DFT results

compound; symmetry; functional; result
Au4In; No. 11; r²SCAN; formation energy from the elements -0.11 eV per atom
MgHfCo4; No. 216; PBE; formation energy from the elements -0.23 eV per atom
LuBi(BO3)2; P-1; PBEsol; formation energy from the elements -2.51 eV per atom
Sr2Mn3Ti2O10; No. 44; r²SCAN; cell volume per atom 11.5 Å^3/atom
KPd3; No. 221; r²SCAN; "theoretical density 8.25 g/cm3; cohesive energy 2.96 eV per atom; Fermi-level density of states 0.707 per eV per atom"
LuYTaVO8; No. 5; r²SCAN; cell volume per atom 11.8 Å^3/atom
NaCuS; No. 194; r²SCAN; r2SCAN high-frequency relative permittivity 6.25
HfRhAl; No. 62; r²SCAN; "theoretical density 10.14 g/cm3; energy above the lowest-energy combination of other phases -36 meV atom⁻¹; cohesive energy 6.04 eV per atom; Fermi-level density of states 0.47 per eV per atom"
Lu2HgS4; No. 227; r²SCAN; formation energy from the elements -1.74 eV per atom
BeSe2O5; C2/c; r2SCAN+rVV10; "theoretical density 3.55 g/cm3; cohesive energy 4.23 eV per atom"
Bi7O12; No. 148; r²SCAN; net magnetization 0.00 μ_B/atom
PbBi2ZnTe5; No. 160; r2SCAN+rVV10; formation energy from the elements -0.33 eV per atom
Pb6Mg2Ge11O30; No. 143; a learned potential, quasi-harmonic to first order, on a structure that the potential relaxed and DFT didn't; thermal expansion coefficient along the c axis at 300 K from a machine-learned potential 6.9 ppm/K
K2NaInBi2; No. 115; r2SCAN+rVV10; "shear modulus 12 GPa; Young's modulus 30 GPa"
HgB2O4; P21/c; r2SCAN+rVV10; "shear modulus 21 GPa; Young's modulus 53 GPa"
Pd4Sn7Bi; No. 215; r²SCAN; incompressibility 88 GPa
brownmillerite-type Ca2MnAlO5; -; r2SCAN+U; net magnetization 0.44 μ_B/atom
NaF2; No. 11; r2SCAN+rVV10; incompressibility 28 GPa
LiScZrO4; No. 62; r²SCAN; "theoretical density 4.07 g/cm3; energy above the lowest-energy combination of other phases 67 meV atom⁻¹; cohesive energy 6.63 eV per atom"
MnZrCl6; No. 148; r2SCAN+U; theoretical density 3.00 g/cm3
CuV4Te4; No. 87; PBEsol; formation energy from the elements -0.20 eV per atom
Zr2Fe3Si; No. 194; r²SCAN; "theoretical density 7.15 g/cm3; energy above the lowest-energy combination of other phases -4 meV atom⁻¹; cohesive energy 5.46 eV per atom; Fermi-level density of states 0.43 per eV per atom"
rubidium tetrafluoroberyllate (Rb2BeF4); No. 70; r²SCAN; formation energy from the elements -3.25 eV per atom
CeHfO4; No. 115; r²SCAN; net magnetization 0.00 μ_B/atom